Simulation summary

Formula	Case	Method	Closest N(ads)–Mo(surf) contact [Å]	N–H bond length in the adsorbate [Å]	N-N bond length of the adsorbed species [Å]
CO-precovered Mo(110) (7.1 CO per nm²) with adsorbed NH2NH	slab cell with a surface area of 1.12 nm²	rev-vdW-DF2	2.13	1.03	1.44